## SrCu2Ge2 (I4/mmm)
r2SCAN results
bulk modulus K: 80 GPa

## Y5InTe4 (I4/m), (1 1 0) surface plane
r²SCAN+rVV10 results
WF: 2.91 eV

## TlCdI3 (Pnma)
r²SCAN+rVV10 results
ΔE_f: -0.72 eV per atom

## Zr2ON2 (C2/m)
HSE06 results
calculated smallest valence-to-conduction band separation at the same k-point: 3.16 eV
calculated fundamental gap including spin–orbit effects: 2.90 eV
ρ: 6.25 g/cm³
signed distance to the hull of all other phases (positive above): 65 meV atom⁻¹

## Al2SiTe (P-4m2)
r²SCAN+rVV10 results
calculated E_g: 0.58 eV

## HfSn2O6 (Pnnm)
PBEsol results
volume: 12.3 Å^3/atom

## LiBeAs (P4/nmm)
r2SCAN results
ΔE for the lowest-energy site swap of two unlike atoms: 1.65 eV

## Ca2NiO3Cl (P4/nmm)
r²SCAN+U+rVV10 results
ρ: 3.87 g/cm³
signed distance to the hull of all other phases (positive above): 42 meV atom⁻¹
density of states at the Fermi level: 0.14 per eV per atom

## CaNi3Al2 (P6/mmm), (30-31) surface plane, spin-restricted
r2SCAN results
WF: 3.80 eV

## GaSnO2 (R-3m), (01-12) surface plane
r2SCAN results
surface formation energy: 0.49 J/m2

## ZnZrCl6 (P-31c)
HSE06 results
calculated smallest valence-to-conduction band separation at the same k-point: 4.64 eV

## orthorhombic perovskite NaPaO3
r²SCAN+rVV10 results
bulk modulus K: 92 GPa

## MgAl2GeN4 (I-42m), (1 0 2) surface plane
r2SCAN results
E_vac − E_VBM: 5.13 eV

## Ba3HfTa4O15 (P4/mbm)
r2SCAN results
modulus of rigidity (G): 96 GPa
elastic modulus: 244 GPa

## CaSc4O6 (Cmcm)
r2SCAN results
volume: 11.6 Å^3/atom

## TiO2-II (Pbcn)
r²SCAN for the defects, against the other code's G0W0 band edges results
p-type doping limit above the G0W0 VBM: 1.63 eV
E_CBM(G0W0) − E_F at the n-type doping limit: -0.22 eV